HSE06 hybrid DFT run on CdF8Hg2Pb in I-4m2 finished: computed band-gap energy = 3.39 eV
HSE06 hybrid DFT run on AgAlGeSe4 in I-4 finished: computed band-gap energy = 2.46 eV [experiment: AgAlGeSe4 (phase not stated): optical gap = 2.02 eV (298 K)]
HSE06 hybrid DFT run on O20Ru4Sr10Ti in I4/mmm finished: computed band-gap energy = 0.00 eV
r2SCAN+rVV10 run on La5Sb4Te in Immm finished: computed band-gap energy = 0.00 eV
HSE06 hybrid DFT run on Ba3YIrO6 in R-3c finished: computed band-gap energy = 3.43 eV
HSE06 hybrid DFT run on C4Mg3O12Sr in R32 finished: computed band-gap energy = 6.95 eV
HSE06 hybrid DFT run on AsPSb2 in R3m finished: computed band-gap energy = 0.00 eV
r2SCAN+U+rVV10 run on Tl3V2Cl7 in Cmmm finished: computed band-gap energy = 2.22 eV
HSE06 hybrid DFT run on Na4MgF6 in R-3c finished: computed band-gap energy = 8.50 eV
HSE06 hybrid DFT run on Ba8Te4Se3S in R-3m finished: computed band-gap energy = 2.37 eV
HSE06 hybrid DFT run on K2O6PuY in Fm-3m finished: computed band-gap energy = 3.16 eV
r2SCAN+rVV10 run on CsCuLuTe3 in P21/m finished: computed band-gap energy = 0.00 eV
HSE06 hybrid DFT run on Mg(BF4)F in C2/c finished: computed band-gap energy = 9.92 eV
r2SCAN meta-GGA run on K2BaAcF8 in I-4m2 finished: computed band-gap energy = 0.00 eV
HSE06 hybrid DFT run on EuHNiP in P4/nmm finished: computed band-gap energy = 0.00 eV
HSE06 hybrid DFT run on F9Li2Rb3Sc in P-3m1 finished: computed band-gap energy = 0.00 eV